[HSE06+D3(BJ)] ZrTiTe4 (P2/m), neutral V_Te (next to 2 Ti and 1 Zr), 24-atom cell, from the pure elements (remark: doubtful: it includes the strain energy of another functional's geometry): E_f = 2.79 eV
[MACE-MPA-0 (machine-learned potential)] sodium niobate (phase Q), neutral V_O (site 2 of 4), 40-atom cell, from the pure elements (remark: doubtful: a label or description may not fit the structure that was computed): E_f = 4.29 eV
[rMS-RPBEl] BaMnAl3 (Pm-3m), neutral Ba-on-Al antisite, 40-atom cell, from the pure elements (remark: doubtful: it includes the strain energy of another functional's geometry): E_f = 2.61 eV
[HSE06] Ni6AuZn5 (P2/m), neutral Au_Ni (next to 2 Au, 4 Ni and 6 Zn), 24-atom cell, from the pure elements (remark: doubtful: it includes the strain energy of another functional's geometry): E_f = 0.50 eV
[r²SCAN] BaAuIn2Ge (I4mm), neutral V_In, 25-atom cell, from the pure elements: E_f = 0.85 eV
[PBEsol] Al4GeSiO10 (Amm2), neutral H interstitial, 48-atom cell, from the pure elements: E_f = 2.14 eV
[SG4] GeSi7C7Sn (Cm), neutral V_C (site 5 of 7), 48-atom cell, from the pure elements (remark: doubtful: it includes the strain energy of another functional's geometry): E_f = 1.40 eV
[r²SCAN-L] MgLa2Pd3As4 (P-4m2), neutral V_La, 40-atom cell, from the pure elements (remark: doubtful: it includes the strain energy of another functional's geometry): E_f = 3.60 eV
[PBEsol] WMoIrAg (Pmm2), neutral Mo-on-W antisite (next to 6 Ag, 2 Ir and 4 W), 32-atom cell, from the pure elements: E_f = -0.26 eV
[optB88-vdW] Sr3Zn8Ga3 (P-1), neutral V_Zn (6-fold site), 28-atom cell, from the pure elements (remark: doubtful: it includes the strain energy of another functional's geometry): E_f = 0.69 eV
[HSE06] TiNbAlN (P-6m2), neutral V_Ti, 32-atom cell, from the pure elements (remark: doubtful: it includes the strain energy of another functional's geometry): E_f = 3.05 eV
[SevenNet-0+D3(BJ) (machine-learned potential)] SrN6 (Fddd), neutral V_N (2-fold site), 56-atom cell, N-rich: E_f = -0.47 eV
[r²SCAN+SOC] BaScP2O8 (P-3m1), neutral Li_i, 36-atom cell, from the pure elements: E_f = -4.77 eV
[r²SCAN] AuAg14Bi (Amm2), neutral O interstitial, 32-atom cell, from the pure elements: E_f = 0.01 eV
[PET-OMat-S (machine-learned potential)] CsRb2Ag3As2 (R-3m), neutral V_As, 32-atom cell, from the pure elements: E_f = 2.02 eV
[PET-OMAD-S (machine-learned potential)] InGaNAs (Pmm2), neutral In vacancy, 32-atom cell, from the pure elements: E_f = 0.01 eV
[r²SCAN+D3(BJ)-ATM] MgV4O8 (Pm), neutral Mg_V (site 4 of 4), 26-atom cell, from the pure elements (remark: doubtful: it includes the strain energy of another functional's geometry): E_f = -0.57 eV
[PBEsol] In2Al5P3Sb4 (Cm), neutral Al_P (next to 1 Al and 3 In), 42-atom cell, from the pure elements (remark: doubtful): E_f = 2.51 eV
[HSE06] BaZnBiSb (C2/m), neutral V_Sb, 32-atom cell, from the pure elements (remark: doubtful: it includes the strain energy of another functional's geometry): E_f = 2.31 eV
[r²SCAN] Mg5Al9 (R-3m), neutral Mg_Al (site 2 of 3), 56-atom cell, Mg-rich: E_f = 0.02 eV
[MACE-MPA-0 (machine-learned potential)] Au5Ag4Zn4 (P-1), neutral Ag vacancy, 26-atom cell, from the pure elements: E_f = 0.52 eV
[r²SCAN] PbBi3Fe3TiO12 (P1), neutral V_O (site 10 of 12), 40-atom cell, from the pure elements (remark: not the ground state): E_f = 4.30 eV
[PET-OMat-S (machine-learned potential)] Hf2Ti2CN3 (R3m), neutral V_Ti (next to 3 C and 3 N), 32-atom cell, from the pure elements: E_f = 5.22 eV
[r²SCAN+SOC] HfZr5N3 (Cmmm), neutral Hf vacancy, 36-atom cell, from the pure elements (remark: doubtful: it includes the strain energy of another functional's geometry): E_f = 4.12 eV
[AM05] In7As6Sb (P1), neutral V_In (site 6 of 7), 28-atom cell, from the pure elements (remark: doubtful: it includes the strain energy of another functional's geometry): E_f = 2.68 eV
[LDA] Mg3MoO6 (R3), neutral V_Mg (site 3 of 3), 70-atom cell, from the pure elements (remark: doubtful: it includes the strain energy of another functional's geometry): E_f = 8.47 eV
[SevenNet-0 (machine-learned potential)] Mg3ZnO4 (C2/m), neutral V_Mg (site 3 of 3), 32-atom cell, from the pure elements: E_f = 7.27 eV
[MACE-MPA-0 (machine-learned potential)] Y2In5Sn (Pbam), neutral O_i, 32-atom cell, from the pure elements: E_f = -2.68 eV
[HSE06] barium bromide (BaBr2) (P31m), neutral V_Br (11-fold site), 27-atom cell, Br-rich (remark: doubtful: it includes the strain energy of another functional's geometry): E_f = 4.13 eV
[optPBE-vdW] BiGaO3 (Pnma), neutral Ga_Bi, 40-atom cell, from the pure elements (remark: doubtful: it includes the strain energy of another functional's geometry): E_f = -0.69 eV
[r²SCAN] Na2B2Se7 (P-1), neutral V_Se (site 2 of 4), 44-atom cell, from the pure elements: E_f = 0.86 eV
[r²SCAN] Pt6NiZn2 (Fmmm), neutral V_Pt (next to 2 Ni, 8 Pt and 2 Zn), 27-atom cell, from the pure elements (remark: doubtful: the cells may be in different spin or electronic states, so their differences needn't come from the stated change): E_f = 1.09 eV